Calculated properties

gallium zinc oxide (amorphous, 1 Ga per 1 Zn), Zn atom (bonded to 3 O; 3.97 Å from the defect) at an O vacancy (charge +2; the missing O was bonded to 1 Ga and 3 Zn; nearest metals Ga at 2.5 Å, Zn at 2.6 Å, Zn at 2.7 Å, Zn at 2.8 Å and Ga at 3.6 Å) by HSE06 on r2SCAN geometries (remark: such values missed their lab check; a learned potential made the glass; includes a lasting rearrangement of the glass) -> zinc-67 quadrupolar coupling C_Q 54.4 MHz
L10 PtZn (P4/mmm) by rev-vdW-DF2 (remark: not checked against measurements) -> enthalpy of formation at 298 K (harmonic approximation) -0.559 eV/atom
Ba-alloyed SrTiO$_3$ perovskite with 3 Ba on the Sr sublattice per 4 formula units, lowest arrangement found, (001) film at +3% biaxial strain, space group Pmm2, pseudocubic axes a ≤ b, single domain at 0 K and fixed strain by PBEsol (remark: the same calculation in r2SCAN+rVV10 missed its lab check; for one orientation of the dopants; the cell is polar, so this may be a frozen ferroelectric's response; omits the quantum motion that keeps real SrTiO3 non-polar) -> cross-plane relative permittivity ε$_r$ from the D–E chord between ±1 MV/cm 70.5, electric-field-induced polarisation normal to the film plane at 1 MV/cm 6.15 μC cm⁻², ESD (1 MV/cm, field normal to film) 3.01 J/cm³
cyclo-C(CH$_2$CH$_3$)CH$_2$CH$_2$CH$_2$CH$_2$ adsorbed on Mo(110) by optB88-vdW//rev-vdW-DF2 (remark: the same calculation in rev-vdW-DF2 missed its lab check) -> formation energy with CH$_4$(g) and H$_2$(g) as reference states 4.37 eV
Hf(NEtMe)4 adsorbed on bare Ge(100), with buckled dimers (p(2×2)), coverage 0.39 per nm², intact by r2SCAN+rVV10 -> shortest interfacial Hf-Ge bond, adsorbate Hf to substrate Ge 3.10 Å, shortest interfacial N-Ge bond, adsorbate N to substrate Ge 2.02 Å, maximum change in Hf–N bond length upon adsorption 0.313 Å, maximum change in C–N bond length upon adsorption 0.045 Å, maximum change in C–H bond length upon adsorption -0.012 Å
monoclinic (P21/c) ZrO2 with Nd on 18.8% of the cation sites and compensating vacancies on 4.69% of the O sites, stress-free, one quasi-random Zr26Nd6O61 cell by r2SCAN+rVV10 -> effective coordination number around Nd 6.6, mean bond distance of Nd to its bonded neighbours 2.363 Å, effective coordination number around Zr 6.3, mean bond distance of Zr to its bonded neighbours 2.134 Å, effective coordination number around O 3.2, mean bond distance of O to its bonded neighbours 2.156 Å
subsurface interstitial F under the Ir(111) surface, 1.7 F atoms/nm², most stable site 2.15 to 4.3 Å deep by rev-vdW-DF2 -> max. host atom displacement 0.68 Å, host-lattice distortion energy E$_{dist}$ 3.25 eV
reaction Ru(PhEt)(chd)* + O* → Ru(cyclo[CH2CHCHCHCHCH])(PhEt)* + OH* on Ru(10-15), PhEt: ethylbenzene, chd: 1,3-cyclohexadiene by r2SCAN+rVV10//rev-vdW-DF2 (remark: the same calculation in rev-vdW-DF2 missed its lab check; a bond is so stretched that an adsorbate may be little more than its pieces; the barrier may be far too high, as the path may not begin at the reactant's lowest pose) -> activation barrier with respect to the separately adsorbed reactants 1.54 eV